Computed values

When Zr₃SiO (space group Cmcm, No. 63) is calculated with HSE12, the density of states within about 0.2 eV of the Fermi level is 0.228 states/eV per atom.
We ran DFT-PBEsol on InGa₃N₃As (space group Cm, No. 8) (under biaxial strain of +1% in the (010) plane) and found that its density of states within about 0.2 eV of the Fermi level is 0.079 states/eV per atom, its energy relative to the unstrained cell is 2.283 meV/atom and its mean in-plane stress, positive in tension is 2.431 GPa.
We ran hybrid DFT (HSE06) on Hf₂ZrCN₂ (space group P3m1, No. 156) and found that its density of states within about 0.2 eV of the Fermi level is 0.223 states/eV per atom.
We ran DFT-PBEsol on eta-Ti3N2 (space group R-3m) and found that its density of states within about 0.2 eV of the Fermi level is 0.529 states/eV per atom.
When AgCuIn (space group I4mm, No. 107) ((100) in-plane biaxial strain of -4.5%, no out-of-plane cell relaxation) is calculated with r2SCAN+SOC, the density of states within about 0.2 eV of the Fermi level is 0.210 states/eV per atom, the mean Fermi velocity is 13.03 10⁵ m/s, the energy relative to the unstrained cell is 49.64 meV/atom and the mean in-plane stress, positive in tension is -11.77 GPa.
When PtNi₃Ge₂ (space group P4mm, No. 99) is calculated with mBEEF, the density of states within about 0.2 eV of the Fermi level is 0.231 states/eV per atom.
We ran SCAN on Ti₄TaW₃Al₂ (space group P4mm, No. 99) and found that its density of states within about 0.2 eV of the Fermi level is 0.716 states/eV per atom.
When SrMg2CuGa (space group I4mm) (on the lattice of SrMg2AuGa) is calculated with MS2, the density of states within about 0.2 eV of the Fermi level is 0.651 states/eV per atom.
When CaPtGaAl₂ (space group I4mm, No. 107) is calculated with vdW-DF, the density of states within about 0.2 eV of the Fermi level is 0.419 states/eV per atom.
We ran hybrid DFT (HSE06) on Rh2Sn3Pb (space group Fmm2) and found that its density of states within about 0.2 eV of the Fermi level is 0.317 states/eV per atom, its shear modulus (Hill average) is 49.14 GPa, its Young's modulus (Hill average) is 129.5 GPa, its Poisson's ratio (Hill average) is 0.317, its longitudinal speed of sound in a polycrystal is 4.155 km/s and its transverse speed of sound in a polycrystal is 2.149 km/s.
When CaPdN (space group P4₂/mmc, No. 131) is calculated with DFT-PBEsol, the density of states within about 0.2 eV of the Fermi level is 0.430 states/eV per atom, the Drude plasma energy (mean over directions) is 4.352 eV, the Drude plasma energy (in the basal plane) is 5.266 eV, the resistivity times mean free path, ρλ (mean over directions) is 14.09 10⁻¹⁶ Ω m² and the resistivity times mean free path, ρλ (in the basal plane) is 9.578 10⁻¹⁶ Ω m².
We ran hybrid DFT (HSE06) on CaAg₂Ga₄ (space group I4/mmm, No. 139) and found that its density of states within about 0.2 eV of the Fermi level is 0.408 states/eV per atom.
When TaWRu3Co3 (space group P4mm) is calculated with DFT (r2SCAN), the density of states within about 0.2 eV of the Fermi level is 0.768 states/eV per atom.
When L12 Fe₃Pt (space group Pm3̄m, No. 221) is calculated with hybrid DFT (HSE06) (remark: doubtful: the run may have ended in a false, metastable or unconverged electronic or spin state), the density of states within about 0.2 eV of the Fermi level is 0.731 states/eV per atom and the spin polarisation near the Fermi level is -78.13 %.
We ran DFT-PBEsol on CaAuLi (space group Imm2, No. 44) (under an applied pressure of 3 GPa) and found that its density of states within about 0.2 eV of the Fermi level is 0.469 states/eV per atom.
We ran DFT-PBEsol on ordered RuAl₀.₅Ga₀.₅ (space group P4/mmm, No. 123) and found that its density of states within about 0.2 eV of the Fermi level is 0.815 states/eV per atom, its mean Fermi velocity is 4.772 10⁵ m/s, its shear modulus (Hill average) is 111.1 GPa, its Young's modulus (Hill average) is 286.2 GPa, its elastic constant C11 is 388.3 GPa and its elastic constant C12 is 119.7 GPa.
When WAl₂ (space group Cmcm, No. 63) (under an applied pressure of 6 GPa) is calculated with DFT-PBEsol, the density of states within about 0.2 eV of the Fermi level is 0.265 states/eV per atom.
We ran DFT (r2SCAN) on HfCu2 (space group I4/mmm) and found that its density of states within about 0.2 eV of the Fermi level is 0.467 states/eV per atom, its mean Fermi velocity is 2.782 10⁵ m/s, its Drude plasma energy (mean over directions) is 3.043 eV, its Drude plasma energy (in the basal plane) is 3.297 eV, its Drude plasma energy (along c) is 2.459 eV and its resistivity times mean free path, ρλ (mean over directions) is 21.07 10⁻¹⁶ Ω m².
We ran LAK on CaLu₂Ru (space group P4/mmm, No. 123) and found that its density of states within about 0.2 eV of the Fermi level is 0.487 states/eV per atom.
When Gd₃GaC (space group Pm3̄m, No. 221) is calculated with DFT (r2SCAN), the density of states within about 0.2 eV of the Fermi level is 0.455 states/eV per atom, the spin polarisation near the Fermi level is -28.36 % and the largest spin moment on one atom is 6.827 μB.
When Mo₂Ru₃Ir₂Rh (space group Amm2, No. 38) is calculated with DFT-PBEsol, the density of states within about 0.2 eV of the Fermi level is 0.542 states/eV per atom, the shear modulus (Hill average) is 207.7 GPa, the Young's modulus (Hill average) is 518.4 GPa, the Poisson's ratio (Hill average) is 0.248, the longitudinal speed of sound in a polycrystal is 6.497 km/s and the transverse speed of sound in a polycrystal is 3.762 km/s.
We ran DFT (r2SCAN) on Ba₂ScTiO₆ (space group Fm3̄m, No. 225) (in the Ba₂ScSnO₆ lattice) and found that its density of states within about 0.2 eV of the Fermi level is 0.677 states/eV per atom.
When LiSe8 (space group C2/m) is calculated with BEEF-vdW, the density of states within about 0.2 eV of the Fermi level is 0.334 states/eV per atom.
When BaCdAgGe₂ (space group I4̄m2, No. 119) is calculated with DFT (LDA), the density of states within about 0.2 eV of the Fermi level is 0.279 states/eV per atom.